| Crystal | System | Functional | Remark | Binding energy (positive if bound) relative to interstitial F 3.5 Å into the orthorhombic Hf0.5Zr0.5O2 (Fermi level at the CBM of orthorhombic Hf0.5Zr0.5O2) [eV] |
|---|---|---|---|---|
| an O vacancy with added F near the interface of orthorhombic Hf0.5Zr0.5O2(100) on amorphous SiO2 | 3.0 Å into the orthorhombic Hf0.5Zr0.5O2 from interface 1 | r²SCAN | one site in one model; not checked against measurements | 0.60 |